{"formula": "monoclinic Y4Ru4Ga", "sg": "#12", "xc": "PBEsol", "Debye temperature from elastic constants [K]": 266.9}
{"formula": "monoclinic Cs2Te5", "sg": "#12", "xc": "PBEsol", "lowest q = 0 optical phonon frequency ν_opt (minus sign if imaginary) [cm^-1]": 43.19}
{"formula": "monoclinic PtTe2", "sg": "#14", "xc": "r2SCAN+rVV10", "bulk modulus [GPa]": 81}
{"formula": "cubic PoSe3", "sg": "#229", "case": "+2.25% biaxial strain in the (001) plane", "xc": "r²SCAN", "calculated density [g cm⁻³]": 6.903, "average nearest-neighbour interatomic distance [Å]": 2.927, "shortest Se nearest-neighbour distance [Å]": 2.927, "maximum distance from Se to its first-shell neighbors [Å]": 3.027, "perpendicular strain ε⊥ along the (001) normal [%]": -1.104}
{"formula": "Ti2Au3", "sg": "Cmcm", "xc": "optB88-vdW", "net magnetization [μ_B/atom]": 0.32}
{"formula": "tetragonal Ta2Co2Al", "sg": "#127", "case": "+3% biaxial strain in the (001) plane", "xc": "TPSS", "remark": "doubtful: the k-mesh, or the interpolation on it, may be too coarse", "average DOS within approximately ±0.2 eV of the Fermi level [states/eV per atom]": 0.712}
{"formula": "orthorhombic Ta2MoO8", "sg": "#35", "xc": "PBEsol", "calculated bandgap [eV]": 1.26}
{"formula": "bromoform (CHBr3)", "sg": "#173", "case": "at 3 GPa", "xc": "SevenNet-l3i5+D3(BJ) (machine-learned potential)", "average volume per atom [Å³/atom]": 20.2}
{"formula": "orthorhombic Ta3Nb2Fe", "sg": "#65", "case": "no spin", "xc": "PBEsol", "average volume per atom [Å³/atom]": 16.3}
{"formula": "orthorhombic V6CrRu", "sg": "#65", "xc": "BEEF-vdW", "average DOS within approximately ±0.2 eV of the Fermi level [states/eV per atom]": 1.113}
{"formula": "orthorhombic TiPtO4", "sg": "#65", "xc": "rev-vdW-DF2", "ΔHf [eV atom⁻¹]": -1.94}
{"formula": "tetragonal TiMo8", "sg": "#139", "xc": "EAM (force field)", "lowest q = 0 optical phonon frequency ν_opt (minus sign if imaginary) [cm^-1]": 136.3}
{"formula": "AlCo2Cu4", "sg": "P1", "xc": "MACE-MPA-0 (machine-learned potential)", "remark": "without LO-TO splitting", "highest Γ-point phonon frequency [cm^-1]": 289}
{"formula": "orthorhombic Pb3SnS4", "sg": "#31", "xc": "HSE06", "calculated bandgap [eV]": 0.82}
{"formula": "trigonal CsCaSbCl6", "sg": "#149", "case": "+0.5% biaxial strain in the (0001) plane", "xc": "PBEsol", "median of the energy distribution of optical transitions [eV]": 7.121, "strain energy [meV atom⁻¹]": 0.076, "average in-plane stress (tensile positive) [GPa]": 0.126}
{"formula": "rhombohedral CdSc4Sb4Se", "sg": "#160", "xc": "r²SCAN", "calculated density [g cm⁻³]": 4.130, "average nearest-neighbour interatomic distance [Å]": 2.772, "a-axis length [Å]": 4.592, "c-axis lattice parameter [Å]": 56.68, "average Sc-site bond length (4 nearest neighbors) [Å]": 2.827}
{"formula": "Ca4Ga3Ge", "sg": "Pmm2", "case": "on the lattice of Sr4Ga3Ge", "xc": "r²SCAN", "average nearest-neighbour interatomic distance [Å]": 2.984, "average Ca-site bond length (7 nearest neighbors) [Å]": 3.369}
{"formula": "cubic ReFe2Si", "sg": "#225", "xc": "OFR2", "ΔHf [eV atom⁻¹]": -0.04}
{"formula": "rhombohedral CdZn3SnO6", "sg": "#160", "case": "+6.75% shear strain between [1-100] and [0001]", "xc": "PBEsol", "strain energy [meV atom⁻¹]": 5.705, "shear stress τ [GPa]": 2.171}
{"formula": "Sc2IrAgAl4", "sg": "Amm2", "xc": "r²SCAN", "average volume per atom [Å³/atom]": 17.5}
{"formula": "Na2ZnSiSe4", "sg": "I-4", "case": "at 2 GPa", "xc": "PBEsol", "conduction-band effective mass [m_e]": 0.20}
{"formula": "tetragonal CrRhPd6", "sg": "#123", "xc": "PBEsol", "remark": "doubtful", "net magnetization [μ_B/atom]": 0.00}
{"formula": "Mg2In3GaO8", "sg": "R-3m", "xc": "r²SCAN", "ΔHf [eV atom⁻¹]": -2.20}
{"formula": "TaCoSe5", "sg": "Cmcm", "xc": "r2SCAN+rVV10", "ΔHf [eV atom⁻¹]": -0.52}
{"formula": "cubic MgTaRuPt", "sg": "#216", "xc": "r²SCAN", "remark": "doubtful: the cell is unstable against strain in DFT", "elastic constant C11 [GPa]": 150.4, "elastic constant C12 [GPa]": 240.5, "elastic constant C44 [GPa]": 98.42}
{"formula": "cubic AgBC4N4", "sg": "#215", "xc": "PET-OMAD-S (machine-learned potential)", "ΔHf [eV atom⁻¹]": 0.34}
{"formula": "orthorhombic ScNiO3", "sg": "#62", "xc": "PBEsol", "ΔHf [eV atom⁻¹]": -2.24}
{"formula": "cubic TiIrCu4", "sg": "#216", "case": "+2.4% biaxial strain in the (001) plane", "xc": "LDA", "average volume per atom [Å³/atom]": 12.3}
{"formula": "MgY2O4", "sg": "Cmce", "xc": "vdW-DF2", "ΔHf [eV atom⁻¹]": -3.68}
{"formula": "monoclinic NaCrHfTe4", "sg": "#8", "case": "spins alternating (001) planes", "xc": "HSE06", "calculated bandgap [eV]": 0.62}
{"formula": "Mg8SSe7", "sg": "P3m1", "xc": "evGW0@r2SCAN", "calculated bandgap [eV]": 4.46}
{"formula": "trigonal CoNi3Sn2", "sg": "#164", "case": "-3.6% biaxial strain in the (0001) plane", "xc": "LDA", "average DOS within approximately ±0.2 eV of the Fermi level [states/eV per atom]": 0.640}